Formula	Symmetry	Case	Functional	Density of states within about 0.2 eV of the Fermi energy [states/eV per atom]
Ta₂TiVC₄	C2/m, #12	(010) surface, 7.7 Å thick film	r2SCAN meta-GGA	0.381
TiMoTe4	Pmn21	sheet, 2 layers	r2SCAN+rVV10	0.600